crystal & space group & case & theory & remark & energy of substitution [eV] \\
\hline
copper(I) nitrate & R3̄c, No. 167 & Cd_Cu, 1-in-8 replacement & GGA-PBEsol & - & -0.44 \\
PtNi₂Cu₅ & Pbam, No. 55 & Co_Ni, 1-in-8 replacement & GGA-PBEsol & - & 0.60 \\
HfGa₇ & Fm3̄m, No. 225 & Pb_Ga (next to 12 Ga), 1-in-28 replacement & PET-OMAD-S (machine-learned potential) & - & 0.74 \\
ZrNbV₄ & F4̄3m, No. 216 & Hf_Zr, 1-in-4 replacement & r²SCAN & - & -0.18 \\
TiSi2-type RuAl₂ & - & Au_Al, 1-in-16 replacement & WC & doubtful: it includes the strain energy of another functional's geometry & 1.98 \\
Rb₂TeO₂F₄ & I4/m, No. 87 & Ba_Rb, 1-in-8 replacement & GGA-PBEsol & - & -1.65 \\
Fe3Al & Fm-3m & Mg substituting for Al, 1 in 8 & GGA-PBEsol & - & 1.99 \\
Ir₂Si & Pnma, No. 62 & Ru_Ir (site 1 of 2), 1-in-16 replacement & HSE & doubtful: it includes the strain energy of another functional's geometry & -0.19 \\
Cd₂HgSe₂Te & P3m1, No. 156 & S_Te, 1-in-4 replacement & r²SCAN & - & -0.27 \\
Ca₅Cu₂Cd & Fmmm, No. 69 & La_Ca (9-fold site), 1-in-20 replacement & GGA-PBEsol & - & 0.23 \\
Pd4NiCuSn2 & Pmmm & Zn substituting for Ni, 1 in 4 & r²SCAN+rVV10 & - & 0.18 \\
Mg6IrZn & I4/mmm & Cd substituting for Zn, 1 in 9 & SevenNet-l3i5 (machine-learned potential) & doubtful: it relaxed to a cell whose proportions differ from the given one's by over 8% & -0.03 \\
NaC & Immm & Li substituting for Na, 1 in 16 & r²SCAN+D3(BJ)-ATM & - & -0.12 \\
AgZn₂AlO₄ & I4̄2m, No. 121 & F_O, 1-in-20 replacement & r²SCAN+D3(BJ)-ATM & - & -0.06 \\
Sc₆SbS₄ & P2₁/m, No. 11 & Pb_Sb, 1-in-4 replacement & SevenNet-0 (machine-learned potential) & - & 0.75 \\
MgAg₂GeS₄ & I4̄, No. 82 & P_S, 1-in-16 replacement & SevenNet-l3i5 (machine-learned potential) & - & 1.38 \\
lutetium orthovanadate & C2/c, No. 15 & Bi_V, 1-in-4 replacement & OFR2 & doubtful: it includes the strain energy of another functional's geometry & 6.62 \\
GaAlNP & P-4m2 & Pb substituting for Al, 1 in 8 & r²SCAN & - & 3.42 \\
Hf3CuGa3 & C2/m & Ta substituting for Hf (9-fold site), 1 in 18 & r²SCAN & - & 0.89 \\
SrYBS₄ & P2₁/m, No. 11 & Ge_B, 1-in-4 replacement & r²SCAN & - & 2.15 \\
HgZnSTe & P6₃mc, No. 186 & As_Te, 1-in-8 replacement & r²SCAN & - & 1.20 \\
Sc₂PdCuAl₄ & Amm2, No. 38 & Zr_Sc (next to 10 Al and 3 Cu), 1-in-8 replacement & DFT-LDA & doubtful: it includes the strain energy of another functional's geometry & 0.13 \\
Zr2TaMoC4 & P1 & Nb substituting for Ta, 1 in 4 & r²SCAN & doubtful: the cells may differ in a second way, such as a distortion that only some of them made, so their differences needn't come from the stated change & 0.10 \\
Hf3Si2 & P4/mbm & Fe substituting for Hf (6-fold site), 1 in 18 & SevenNet-l3i5 (machine-learned potential) & - & 2.08 \\